First-principles data

Compound & Symmetry & System & Method & Remark & Result \\
\hline
diamond cubic Si & - & pair made of In on a lattice site and a lattice vacancy (InSi–VSi), charge -2, spin 1/2, about C2h symmetry, nucleus: Si with 4 Si at 2.35 to 2.36 Å, 3.92 Å from the atom with the most spin, mean of 4 alike & DD-PBE0 on HSE06 geometries & - & net spin on the atom (in its Voronoi cell) 0.014 electrons \\
monoclinic HfO2 & P21/c & La on Hf's site, charge +1, spin 1, about C1 symmetry, nucleus: Hf with 7 O at 2.02 to 2.45 Å, 2.05 Å from the atom with the most spin & DFT-HSE06 & a lower, rearranged state exists & net spin on the atom (in its Voronoi cell) -0.014 electrons; net s spin on the atom (in its PAW sphere) -0.001 electrons; net p spin on the atom (in its PAW sphere) -0.001 electrons; net d spin on the atom (in its PAW sphere) -0.013 electrons \\
4H-SiC & - & Si vacancy (VSi), 4H polytype, charge -2, spin 1, on the quasi-cubic site of Si, about Cs symmetry, nucleus: Si with 4 C at 1.82 to 1.91 Å, 3.68 Å from the atom with the most spin, mean of 4 alike & PBEsol on HSE06 geometries & not fully relaxed & net spin on the atom (in its Voronoi cell) 0.011 electrons \\
α-quartz SiO$_{2}$ & - & pair made of a Si vacancy and a H interstitial defect (V$_{Si}$–H$_{i}$), charge 0, spin 1/2, about C1 symmetry, nucleus: Si with 4 O at 1.59 to 1.71 Å, 2.46 Å from the atom with the most spin & r²SCAN on HSE06 geometries & - & net spin on the atom (in its Voronoi cell) 0.004 electrons \\